First-principles data

Calculations on α-PbO2-structured TiO2 with 1 Ti replaced by In and 1 O replaced by Cl in a cell of 8 formula units (relaxed to zero stress, lowest-energy configuration sampled, SG P1) with r2SCAN+rVV10 (remark: not checked against measurements; the α-PbO2-type cell's phonons weren't tested) yield a smallest lattice constant of 4.685 Å, a median of the lattice constants a, b and c of 4.994 Å, a maximum lattice parameter of 5.670 Å, a V/f.u. of 33.09 Å³ and a largest displacement magnitude u_max from ideal positions of 0.43 Å.
Calculations on α-PbO2-type TiO2 with 2 Sc for Ti and 1 O vacancy in 8 formula units (lowest arrangement found, stress-free, space group P1) with r2SCAN+rVV10 (remark: not checked against measurements; the α-PbO2-type cell is partly reconstructed; the α-PbO2-type cell's phonons weren't tested) yield a smallest lattice constant of 4.914 Å, a median of the lattice constants a, b and c of 4.950 Å, a maximum lattice parameter of 5.147 Å, a V/f.u. of 30.84 Å³ and a largest displacement magnitude u_max from ideal positions of 1.10 Å.
Calculations on α-PbO2-structured TiO2 with 1 Ti replaced by Ba and 2 O replaced by F in a cell of 8 formula units (relaxed to zero stress, lowest-energy configuration sampled, SG P1) with r2SCAN+rVV10 (remark: not checked against measurements; the α-PbO2-type cell is partly reconstructed; the α-PbO2-type cell's phonons weren't tested) yield a smallest lattice constant of 4.928 Å, a median of the lattice constants a, b and c of 5.007 Å, a maximum lattice parameter of 6.049 Å, a V/f.u. of 36.35 Å³ and a largest displacement magnitude u_max from ideal positions of 1.00 Å.
Calculations on the α-PbO2-type polymorph of TiO2 with 1 substitutional Mg (Ti site) and 1 O vacancy per 8 TiO2 units (relaxed to zero stress, lowest-energy configuration sampled, SG P1) with r2SCAN+rVV10 (remark: not checked against measurements; the α-PbO2-type cell's phonons weren't tested) yield a smallest lattice constant of 4.557 Å, a median of the lattice constants a, b and c of 4.953 Å, a maximum lattice parameter of 5.508 Å, a V/f.u. of 31.06 Å³ and a largest displacement magnitude u_max from ideal positions of 0.40 Å.
Calculations on α-PbO2-type TiO2 with 4 Ga for Ti and 2 O vacancies in 8 formula units (lowest in energy of the arrangements tried, relaxed to σij = 0, P-1 space group) with r2SCAN+rVV10 (remark: not checked against measurements; the α-PbO2-type cell is probably only metastable; the α-PbO2-type cell is partly reconstructed; the α-PbO2-type cell's phonons weren't tested) yield a smallest lattice constant of 4.655 Å, a median of the lattice constants a, b and c of 4.999 Å, a maximum lattice parameter of 5.119 Å, a V/f.u. of 28.87 Å³ and a largest displacement magnitude u_max from ideal positions of 0.87 Å.
With r2SCAN+rVV10, we obtain for anatase TiO2:Y,Li (2 Y replacing Ti, 2 interstitial Li, 8-formula-unit cell) (lowest in energy of the arrangements tried, relaxed to σij = 0, P-1 space group) (remark: not checked against measurements; the anatase cell is partly reconstructed) a smallest lattice constant of 3.686 Å, a median of the lattice constants a, b and c of 3.820 Å, a maximum lattice parameter of 10.829 Å, a V/f.u. of 37.70 Å³ and a largest displacement magnitude u_max from ideal positions of 1.01 Å.
Calculations on defect-pyrochlore SrCeO3 (stress-free, space group Cm) with r2SCAN+rVV10 (remark: not checked against measurements; the defect-pyrochlore cell is probably only metastable; the defect-pyrochlore cell is partly reconstructed; the defect-pyrochlore cell's phonons weren't tested) yield a smallest lattice constant of 9.309 Å, a median of the lattice constants a, b and c of 11.801 Å, a maximum lattice parameter of 11.801 Å, a V/f.u. of 80.80 Å³ and a largest displacement magnitude u_max from ideal positions of 3.19 Å.
Calculations on the α-PbO2-type polymorph of TiO2 with 2 substitutional Bi (Ti site) and 1 O vacancy per 12 TiO2 units (lowest in energy of the arrangements tried, relaxed to σij = 0, P-1 space group) with r2SCAN+rVV10 (remark: not checked against measurements; the α-PbO2-type cell is partly reconstructed; the α-PbO2-type cell's phonons weren't tested) yield a smallest lattice constant of 4.838 Å, a median of the lattice constants a, b and c of 4.889 Å, a maximum lattice parameter of 5.439 Å, a V/f.u. of 32.07 Å³ and a largest displacement magnitude u_max from ideal positions of 1.24 Å.
With r2SCAN+rVV10, we obtain for anatase TiO2 with 1 La for Ti and 1 interstitial Li in 8 formula units (lowest arrangement found, stress-free, space group P1) (remark: not checked against measurements) a smallest lattice constant of 3.801 Å, a median of the lattice constants a, b and c of 3.891 Å, a maximum lattice parameter of 10.228 Å, a V/f.u. of 37.81 Å³ and a largest displacement magnitude u_max from ideal positions of 0.82 Å.
Calculations on anatase TiO2 co-doped with 1 Pb on Ti and 2 F on O sites per 8 formula units (lowest in energy of the arrangements tried, relaxed to σij = 0, P-42m space group) with r2SCAN+rVV10 (remark: not checked against measurements) yield a smallest lattice constant of 3.788 Å, a median of the lattice constants a, b and c of 3.788 Å, a maximum lattice parameter of 10.560 Å, a V/f.u. of 37.88 Å³ and a largest displacement magnitude u_max from ideal positions of 0.90 Å.
With r2SCAN+rVV10, we obtain for Y-substituted anatase TiO2 with 2 Y on the Ti sublattice and 1 vacancy on the O sublattice per 12 f.u. (relaxed to zero stress, lowest-energy configuration sampled, SG P1) (remark: not checked against measurements) a smallest lattice constant of 3.792 Å, a median of the lattice constants a, b and c of 3.860 Å, a maximum lattice parameter of 10.033 Å, a V/f.u. of 36.72 Å³ and a largest displacement magnitude u_max from ideal positions of 0.70 Å.
Calculations on brookite TiO2 with 3 Te for Ti in 8 formula units (one quasi-random cell, stress-free, space group P1) with r2SCAN+rVV10 (remark: not checked against measurements; the brookite cell's phonons weren't tested) yield a smallest lattice constant of 5.300 Å, a median of the lattice constants a, b and c of 5.432 Å, a maximum lattice parameter of 10.496 Å, a V/f.u. of 37.72 Å³ and a largest displacement magnitude u_max from ideal positions of 1.15 Å.
Calculations on TiO2 (α-PbO2 prototype, 8 f.u.) with 1 Nd-for-Ti and 1 Ta-for-Ti substitutions (relaxed to zero stress, lowest-energy configuration sampled, SG P1) with r2SCAN+rVV10 (remark: not checked against measurements; the α-PbO2-type cell is partly reconstructed; the α-PbO2-type cell's phonons weren't tested) yield a smallest lattice constant of 4.643 Å, a median of the lattice constants a, b and c of 5.018 Å, a maximum lattice parameter of 5.466 Å, a V/f.u. of 31.78 Å³ and a largest displacement magnitude u_max from ideal positions of 0.79 Å.
With r2SCAN+rVV10, we obtain for Ga-substituted anatase TiO2 with 2 Ga on the Ti sublattice and 1 vacancy on the O sublattice per 24 f.u. (most stable configuration found, stress-free, Pm symmetry) (remark: not checked against measurements) a smallest lattice constant of 3.748 Å, a median of the lattice constants a, b and c of 3.795 Å, a maximum lattice parameter of 9.639 Å, a V/f.u. of 34.28 Å³ and a largest displacement magnitude u_max from ideal positions of 1.52 Å.
With r2SCAN+rVV10, we obtain for SmScO3 in its ilmenite form (SG R-3, σij = 0) (remark: not checked against measurements; the ilmenite-type cell's phonons weren't tested) a smallest lattice constant of 5.604 Å, a median of the lattice constants a, b and c of 5.604 Å, a maximum lattice parameter of 14.892 Å, a V/f.u. of 67.50 Å³ and a largest displacement magnitude u_max from ideal positions of 0.10 Å.
With r2SCAN+rVV10, we obtain for CaGeO3 crystallized as a defect pyrochlore (stress-free, space group Fd-3m) (remark: not checked against measurements; the defect-pyrochlore cell's phonons weren't tested) a smallest lattice constant of 9.792 Å, a median of the lattice constants a, b and c of 9.792 Å, a maximum lattice parameter of 9.792 Å, a V/f.u. of 58.68 Å³ and a largest displacement magnitude u_max from ideal positions of 0.15 Å.